Ti3Mn (space group P4/mmm, #123)
functional: r2SCAN
relative change in magnetic moment per unit volumetric strain, (dM/M)/(dV/V): 3.04
hydrostatic bulk modulus: 127 GPa

W3MoTe2Se6 (space group P3m1, #156)
functional: r²SCAN+rVV10
m_e*: 0.77 m0